First-principles data

ordered AlP0.5As0.5 in R3m, #160, +1.2% biaxial strain in the (0001) plane; PBEsol; wavenumber of the lowest-lying optical phonon at the Brillouin zone centre (negative if imaginary): 86.36 1/cm; one-third of the trace of the high-frequency dielectric tensor: 8.968
TiNbSi2 in Immm, #71; PET-MAD-S 1.6 (machine-learned potential); wavenumber of the lowest-lying optical phonon at the Brillouin zone centre (negative if imaginary): -73.35 1/cm
CuMnSb in I-4m2, #119; PBEsol; unit cell dimension a: 4.240 angstrom; lattice parameter c: 5.938 angstrom; density: 7.472 g/cm^3; mean nearest-neighbour distance: 2.588 angstrom; smallest first-neighbour distance of copper: 2.588 angstrom; first-shell Cu bond distance (max.): 2.588 angstrom
Fe3Pt2Mn in P4/mmm; PBEsol; density: 13.02 g/cm^3; mean nearest-neighbour distance: 2.596 angstrom; unit cell dimension a: 2.699 angstrom; lattice parameter c: 10.73 angstrom; average distance from the Fe site to its first coordination shell: 2.682 angstrom